- rhombohedral perovskite AlBiO3, platinum dopant on a bismuth site (PtBi), 1 in 8: r2SCAN+rVV10 total spin magnetic moment of the cell 1 μB, max. atomic spin moment m_s 0.492 μB
- chalcopyrite AgInS2 (I-42d), Bi substituting for S, 1 in 16: r2SCAN+D4 total spin magnetic moment of the cell 1 μB, max. atomic spin moment m_s 0.313 μB
- orthorhombic PdRb2F2Cl2 (Cmmm, no. 65), neutral palladium interstitial (Pd_{i}), 28-atom cell: GGA-PBEsol (remark: doubtful: the moment doesn't fit the electron count, so bands are partly filled on this k-mesh) total spin magnetic moment of the cell 0.667 μB, max. atomic spin moment m_s 0.208 μB
- jimboite (Mn3B2O6), arsenic dopant on an oxygen site (AsO) (site 2 of 2), 1 in 24: r2SCAN+rVV10 (remark: not the ground state) total spin magnetic moment of the cell 59 μB, max. atomic spin moment m_s 4.453 μB
- SrWO4 (C2/c), In substituting for W, 1 in 4: vdW-DF-cx total spin magnetic moment of the cell 3 μB, max. atomic spin moment m_s 0.753 μB
- rhombohedral Al7P6As (R3m, no. 160), neutral phosphorus vacancy (VP) (site 3 of 6), 56-atom cell: DFT-LDA (remark: doubtful: the moment doesn't fit the electron count, so bands are partly filled on this k-mesh) total spin magnetic moment of the cell 0.556 μB, max. atomic spin moment m_s 0.121 μB
- 2H-Si, niobium on a lattice site (NbSi), 1 in 36: mBJ total spin magnetic moment of the cell 1 μB, max. atomic spin moment m_s 0.589 μB
- monoclinic strontium iron niobium oxide (Sr2FeNbO6) (P2_1/c, no. 14), neutral strontium antisite on the niobium site (SrNb), 40-atom cell: PBEsol+U (remark: not the ground state) total spin magnetic moment of the cell 17 μB
- KH3Cu2S2O10 (C2/m), neutral S interstitial, 36-atom cell: HLE16 total spin magnetic moment of the cell 3.934 μB, max. atomic spin moment m_s 0.527 μB
- cubic zinc oxide (ZnO) (F-43m, no. 216), phosphorus dopant on an oxygen site (PO), 1 in 16: GAM total spin magnetic moment of the cell 1 μB, max. atomic spin moment m_s 0.236 μB
- LaAuS2 (Pc), As substituting for S (next to 2 Au), 1 in 16: r²SCAN total spin magnetic moment of the cell 1 μB
- rhombohedral barium lanthanum ruthenium oxide (Ba2LaRuO6) (R-3, no. 148), tellurium dopant on a ruthenium site (TeRu), 1 in 4: GGA-PBEsol (remark: not the ground state) total spin magnetic moment of the cell 8 μB, max. atomic spin moment m_s 1.520 μB